low-cristobalite SiO2(101) (single-silanol coverage: 4.9 nm⁻²), band of the antisymmetric C-H stretch of CH3 bonded to Si (6 modes per cell) at the reacting site before the step O-SiMe3* + Si2Cl6 → O-Si(SiCl3)Cl2* + SiMe3Cl (earlier: SiMe3(NMe2) binds at O-H and loses NMe2 as HNMe2; SiCl3 = trichlorosilyl), 1.6 nm² surface cell by DFT (PBEsol) -> mean length of the bonds involved in the stretch 1.104 Å